DFT results

According to transition-state theory on r²SCAN+rVV10, bis(cyclopentadienyl)ruthenium adsorbed on a full inhibitor layer of acetic acid (bound by AcOH + OH* → C2H3O2* + H2O; 3.4 per nm²) on amorphous SiO2 with 4.1 OH per nm² (1.45 nm² cell, gas at 10 Pa) (remark: not checked against measurements; one patch of a glass that a learned potential made; the slab has a lower form; with estimated vibrations) has a log10 of the equilibrium fractional coverage by the intact molecule at 250 °C, ignoring reactions of -6.7.